Simulation summary

- monoclinic Ag2 S5 Sb2 Se1 (#8): HSE06 N(E) within ~0.4 eV of E_F 0.340 states/eV per atom
- pyrite-type SiN2, Be-for-N substitution, sublattice concentration 1/32: PBEsol net spin magnetization integrated over the cell 1 μB, highest spin moment of any atom 0.084 μB